DFT results

auricupride (AuCu$_3$) by EAM (force field) → lowest optical phonon at the zone centre (negative if imaginary) 117.4 cm⁻¹
Zr$_3$Co$_2$Ge$_3$ (space group Cmcm, #63) by DFT-PBE → largest spin moment on one atom 0.290 μB
AlNbAs2Br2, sheet by PBE+SOC (remark: doubtful) → electron affinity 4.89 eV
MnFe2Pd3Ni6 (space group Pm), -0.75% uniaxial strain along [001] by DFT-PBEsol → lattice constant a 5.134 Å, lattice constant b 3.633 Å, lattice constant c 8.035 Å, density 9.770 g/cm³, mean distance to the nearest neighbour 2.481 Å, shortest distance from Pd to its first shell of neighbours 2.500 Å
Fe$_9$PtSn$_2$ (space group Cmmm, #65), uniaxial strain ∥ [100]: +3.6%, transverse dimensions constant by DFT-PBEsol → calculated band gap 0.00 eV
In$_2$AlSb$_3$ (space group I$\bar{4}$m2, #119) by DFT (LDA) (remark: doubtful: the gap is so narrow that the bands may be inverted) → mean electron effective mass 0.02 electron masses
HfGeSi$_2$O$_8$ (space group Pm, #6) by HSE06@PBE → calculated smallest direct gap 3.917 eV
Ag$_3$Zn (space group Pm$\bar{3}$m, #221) by DFT-r2SCAN → density of states within about 0.2 eV of the Fermi level 0.257 states/eV per atom, mean Fermi velocity 13.12 10⁵ m/s
ScCu$_2$InO$_4$ (space group P$\bar{3}$m1, #164), (0001) plane strained biaxially by -1.5% by DFT-r2SCAN → lattice constant a 3.217 Å, lattice constant c 11.60 Å, density 5.603 g/cm³, mean distance to the nearest neighbour 1.909 Å, shortest distance from Cu to its first shell of neighbours 1.827 Å, longest distance from Cu to its first shell of neighbours 1.841 Å
FeMnCdPb (space group P4mm, #99) by WC → density of states within about 0.2 eV of the Fermi level 0.873 states/eV per atom, mean Fermi velocity 2.659 10⁵ m/s, spin polarisation near the Fermi level -61.67 %, largest spin moment on one atom 3.560 μB
VPb$_3$ (space group Pm$\bar{3}$n, #223) by DFT-r2SCAN → density of states within about 0.2 eV of the Fermi level 0.613 states/eV per atom, spin polarisation near the Fermi level 11.82 %, largest spin moment on one atom 2.842 μB
SnGeSe$_2$ (space group Pmc2$_1$, #26) by rev-vdW-DF2 (remark: doubtful: the k-points may have missed a band edge, or a crossing of bands) → mean electron effective mass 0.48 electron masses
YIn$_2$AlO$_6$ (space group R3, #146), uniaxially strained by -0.8% along [0001] by DFT-r2SCAN → mean electron effective mass 0.33 electron masses
Sc$_3$YAl$_2$N$_6$ (space group Cm, #8) by DFT-PBE (remark: doubtful: it includes the strain energy of another functional's geometry) → formation energy -1.55 eV per atom
AgInAu$_2$Sn (space group P3m1, #156) by DFT-r2SCAN → density of states within about 0.2 eV of the Fermi level 0.326 states/eV per atom
Ba$_2$TiPbO$_6$ (space group P4/mmm, #123) by DFT-PBE → formation energy -2.35 eV per atom